Formula	Symmetry	Functional	Result
tetragonal FrAlN4H8	P4/n, No. 85	r²SCAN+rVV10	principal EFG component Vzz at the Fr site 10.1 ×10²¹ V/m²; EFG asymmetry parameter η at the Fr site 0.00; principal EFG component Vzz at the Al site -0.96 ×10²¹ V/m²; EFG asymmetry parameter η at the Al site 0.00; unsigned quadrupole coupling constant (QCC) of Al 3.40 MHz; highest-frequency Al NQR line 1.02 MHz
ZrCr5P3	P21/m	r²SCAN	average interband ε₂ between 800 and 2500 nm 41
rhombohedral Pb2LiNaCl6	R3, No. 146	r²SCAN+rVV10	ab-plane effective electron mass 1.9 m0; electron effective mass me* along the c direction 1.9 m0
tetragonal Ag2Cs3Br2Cl3	I4/mmm, No. 139	r²SCAN+rVV10 shifted to the HSE06 gap	static index of refraction (electronic only) 1.73; high-frequency relative permittivity 2.99; real refractive index (589 nm) 1.76; static electronic birefringence 0.021; birefringence (λ = 589 nm) 0.028; νd 30
monoclinic HoPmNa2S4	P2/m, No. 10	r²SCAN	minimum Ho–S interatomic distance 2.74 angstrom; minimum Pm–S interatomic distance 2.81 angstrom; minimum Na–S interatomic distance 2.90 angstrom
RbMnNpBr6	P-31c	r²SCAN+U	formation energy -1.73 eV/atom
tetragonal CuAgF3	I4/mmm, No. 139	r²SCAN shifted to the HSE06 gap	computed E_onset − Eg 0.67 eV; photon energy at which the direct absorption coefficient reaches 10 μm⁻¹ 3.66 eV; linear absorption coefficient (direct transitions, 589 nm) 0.00 per μm; limiting efficiency of a 0.5-micrometre-thick solar cell based on the direct absorption spectrum 2.6 %
monoclinic Zn2NiSi2	C2/m, No. 12	r²SCAN	plasma frequency ωp 4.67 eV; root mean square (RMS) electron velocity on the Fermi surface 7.11 ×10⁵ m/s; ρλ 17.6 ×10⁻¹⁶ Ω m²; minimum plasma frequency 3.64 eV; max. plasma freq. 5.59 eV; ρ × λ (best axis) 13.0 ×10⁻¹⁶ Ω m²
orthorhombic BiSnPd2	Pmmn, No. 59	r²SCAN	principal EFG component Vzz at the Bi site 4.61 ×10²¹ V/m²; EFG asymmetry parameter η at the Bi site 0.84; unsigned quadrupole coupling constant (QCC) of Bi 47.0 MHz; highest-frequency Bi NQR line 7.37 MHz
tetragonal Pt2Ru	I4/mmm, No. 139	r²SCAN	average volume per atom 14.7 Å3/atom
tetragonal GaNiIr2	P4/mmm, No. 123	r²SCAN	interband ε2 at 3 eV 17; interband ε2 at 5 eV 6.9
cubic MnRbCsF6	F-43m, No. 216	r²SCAN+U	paramagnetic Curie–Weiss temperature -0.81 K
triclinic C19H16N4S	P-1, No. 2	r²SCAN+rVV10 shifted to the HSE06 gap	static index of refraction (electronic only) 2.05; high-frequency relative permittivity 4.21; real refractive index (589 nm) 2.54; static electronic birefringence 0.781; birefringence (λ = 589 nm) 1.751; photon energy at which the direct absorption coefficient reaches 1 μm⁻¹ 2.30 eV
rhombohedral CdClF	R-3m, No. 166	r²SCAN+rVV10 shifted to the HSE06 gap	photon energy at which the direct absorption coefficient reaches 1 μm⁻¹ 4.63 eV; computed E_onset − Eg 0.06 eV; photon energy at which the direct absorption coefficient reaches 10 μm⁻¹ 5.99 eV; linear absorption coefficient (direct transitions, 589 nm) 0.00 per μm; limiting efficiency of a 0.5-micrometre-thick solar cell based on the direct absorption spectrum 0.0 %
triclinic FeCr2Ti3P6O24	P1, No. 1	r²SCAN+U	distance to the convex hull 48 meV/atom; D_calc 3.26 g/cc
monoclinic PtSr2Si2	C2/m, No. 12	r²SCAN	C_abs/V of a small sphere in water (400–700 nm) 21 μm²/μm³; C_abs/V of a small sphere in water (700–1350 nm) 9.7 μm²/μm³
LaNiSn	C2/m	r²SCAN	DOS(EF) 0.71 per eV per atom
orthorhombic Cd7Sc	Cmcm, No. 63	r²SCAN	real relative permittivity (n² − k²) at 633 nm -11; imaginary part of the dielectric function at 633 nm 27
Mg16Al12Sb	Cm	r²SCAN	principal EFG component Vzz at the Sb site 6.57 ×10²¹ V/m²; EFG asymmetry parameter η at the Sb site 0.30; unsigned quadrupole coupling constant (QCC) of Sb 86.3 MHz; highest-frequency Sb NQR line 25.4 MHz
monoclinic AgLaBaO3	P2_1/m, No. 11	r²SCAN	principal EFG component Vzz at the La site 16.1 ×10²¹ V/m²; EFG asymmetry parameter η at the La site 0.25; unsigned quadrupole coupling constant (QCC) of La 80.3 MHz; highest-frequency La NQR line 17.1 MHz
monoclinic Ga2Zn5La5	C2/m, No. 12	r²SCAN	plasma frequency ωp 2.13 eV; root mean square (RMS) electron velocity on the Fermi surface 2.30 ×10⁵ m/s; ρλ 27.5 ×10⁻¹⁶ Ω m²; minimum plasma frequency 1.89 eV; max. plasma freq. 2.49 eV; ρ × λ (best axis) 21.7 ×10⁻¹⁶ Ω m²
rhombohedral In7Ag2Sr3	R-3m, No. 166	r²SCAN	L* value 84; a* value 1; b* 2; CIELAB chroma C* 2
Fe2NbAl	P4/mmm	r²SCAN	average interband ε₂ between 800 and 2500 nm 38
beta-RbMnCl3·2H2O	-	r²SCAN+U	average electron effective mass 0.46 m0